Computed values

PbCdO2 (Pnma), at 8 GPa by r²SCAN => volume 15 Å³ per atom